First-principles data

Within PBEsol, C1 Nb1 V2 in Cmcm is found to have a volume of 11.6 Å³ per atom.
HfTa4Fe in C2/m was studied in HSE06 (remark: doubtful), where its volume equals 18.0 Å³ per atom.
Within PET-OMAD-S (machine-learned potential), Al1 Ir1 Lu1 in P-62m (-2.4% (0001) biaxial strain) is found to have a volume of 17.6 Å³ per atom.
Within MACE-MPA-0 (machine-learned potential), Ru3Ir2Ni2 in R-3m is found to have an elastic constant C44 of 127.7 GPa, a Poisson's ratio (Hill average) of 0.273, a longitudinal speed of sound in a polycrystal of 5.820 km/s, a transverse speed of sound in a polycrystal of 3.255 km/s and an elastic Debye temperature of 454.1 K.
Within HSE06+D3, O4 Ru1 in C2/c (-1% (001) biaxial strain) is found to have a longest distance from O to its first shell of neighbours of 1.670 Å and a strain normal to the (001) plane of 0.498 %.
Within MACE-MPA-0 (machine-learned potential), Hf8 V1 in I4/mmm (remark: without LO-TO splitting) is found to have a highest zone-center phonon frequency of 117 cm⁻¹.
Within PET-OMat-S+D3(BJ) (machine-learned potential), As2 Br2 S1 Se1 in Pm is found to have a formation energy of -0.43 eV per atom.
Within PBEsol, Fe5PtPdNi in Imma is found to have a formation energy of -0.02 eV per atom.
Mn1 Pt7 in Cmmm was studied in PET-OMat-S (machine-learned potential), where its bulk modulus equals 192 GPa.
Hg2 S1 Se2 Te2 Zn3 in P1 (P1 site ordering, fraction of unlike pairs = 59%) was studied in PBEsol, where its volume equals 26.2 Å³ per atom.
C1 Ge1 Si4 Sn2 in P1 was studied in PET-OMAD-S (machine-learned potential) (remark: doubtful: it relaxed to a cell whose proportions differ from the given one's by over 8%), where its volume equals 19.5 Å³ per atom.
C2 Ge1 Mo4 P1 in P-6m2 was studied in PET-OMat-S (machine-learned potential), where its elastic constant C44 equals 120.4 GPa, its Poisson's ratio (Hill average) equals 0.309, its longitudinal speed of sound in a polycrystal equals 6.364 km/s, its transverse speed of sound in a polycrystal equals 3.345 km/s and its elastic Debye temperature equals 473.3 K.